DFT results

## In2BiSe3S in C2/m
SevenNet-0 (machine-learned potential) results
remark: doubtful: the cell and its end members may not have kept one structure
ΔE$_{mix}$ vs. Imma In$_{2}$BiS$_{4}$ and Imma In$_{2}$BiSe$_{4}$: 3.568 meV per atom